When a Ga atom (neighbours O at 1.85, 1.85 and 1.90 Å; H at 1.60 Å; nearest metal Zn at 3.05 Å; 1.6 Å from the defect) at an O vacancy holding one H (charge +1; as H on metal; the missing O was bonded to 1 Ga and 2 Zn; nearest metals Ga at 1.7 Å, Zn at 2.2 Å, Zn at 2.3 Å, Ga at 3.2 Å and Ga at 3.4 Å) in am-InGaZnO$_{4}$ is calculated with LAK on r2SCAN geometries (remark: such values missed their lab check; a learned potential made the glass), the ⁷¹Ga C_Q is -12.7 MHz and the electric-field-gradient (EFG) asymmetry η is 0.58. When an O atom (bonded to 2 Al at 1.69 to 1.70 Å with an angle of 136°; 3.7 Å from the defect's centre; 1.9 Å into the amorphous Al2O3 from the interface) at an O vacancy (charge +2; 4.2 Å into the amorphous Al2O3 from the interface) in a stack of bilayer of a-Al$_{2}$O$_{3}$ on top of a-In$_{3}$GaZn$_{2}$O$_{8}$ is calculated with HSE06 ΔSCF (remark: atoms' shifts narrowly missed their lab check; one small model of the interface; includes a wider rearrangement of the stack; includes this model's interface dipole), the O 1s binding energy shift relative to the average inside the defect-free amorphous In$_{3}$GaZn$_{2}$O$_{8}$ is -0.09 eV. We ran r2SCAN meta-GGA on polar orthorhombic (Pca21) HfO2 with Ce on 6.25% of the cation sites ((111) film at +2% biaxial strain, one quasi-random Hf30Ce2O64 cell, single domain, axis 1 the long one and 3 along the polarization as counted from fluorite) (remark: not checked against measurements) and found that its piezoelectric strain coefficient d$_{33}$,f of a clamped thin film, normal to the film plane is -1.86 pm/V. When amorphous indium gallium oxide (In:Ga = 1:2 in atomic ratio) with interstitial hydrogen (averaged over sites) is calculated with HISS + transition-state theory with r2SCAN prefactors (remark: a learned potential made the glass; not checked against measurements; in r2SCAN it would probably ionise first at some sites; a larger cell would probably lower r2SCAN's barrier at most sites), the base-10 logarithm of the transition-state-theory rate (per second) for metal-bound H to hydroxyl conversion over the lowest barrier, q = -1, 100 °C is -5.0, the base-10 logarithm of the transition-state-theory rate (per second) for metal-bound H to hydroxyl conversion over the lowest barrier, q = -1, 250 °C is 0.3 and the base-10 logarithm of the transition-state-theory rate (per second) for metal-bound H to hydroxyl conversion over the lowest barrier, q = -1, 400 °C is 3.2. We ran r2SCAN-D4//PBE0-D3(BJ) on the gas-phase reaction BaCp2 + H2O → BaCp(OH) + CpH (remark: not checked against measurements) and found that its enthalpy change of the reaction at 298 K is 63.7 kJ mol⁻¹. When the gas-phase abstraction MoOF4 + CH3 → MoOF3 + CH3F is calculated with CCSD(T)//ωB97X-D3(BJ) (remark: the same calculation in ωB97M-V missed its lab check on activation energies; its basis overbinds saddles with such heavy atoms, so the barrier is probably too low), the H(TS) − H(separated reactants) at 298 K on the doublet (S = 1/2) surface is 68.0 kJ mol⁻¹. We ran r2SCAN+rVV10//rev-vdW-DF2 on the WOCl$_{4}$ adsorbate on W(110) (remark: the same calculation in rev-vdW-DF2 missed its lab check; some starts fell apart, so it may be short-lived) and found that its adsorption energy (negative values indicate binding) is -5.32 eV and its formation energy (reference phases: W(s), HCl(g), H$_{2}$O(g), H$_{2}$(g)) is -6.53 eV. When an added zinc atom in amorphous SiO$_{2}$ of normal density made by bond switching (total charge 0, sample mean over the set of cells) is calculated with r2SCAN meta-GGA (remark: not checked against measurements; the glass is a bond-switching model), the effective migration barrier over 10 Å, measured from the lowest site is 1.03 eV.